Simulation summary

| formula | method | mass per unit volume [g/cm3] | decomposition energy (negative if stable) [meV per atom] | E_coh [eV per atom] | experiment |
|---|---|---|---|---|---|
| arsenopyrite-type RuSbTe | r²SCAN+rVV10 | 8.80 | 16 | 4.37 | density 8.87 g/cm³ (arsenopyrite type, 298 K, X-ray density) |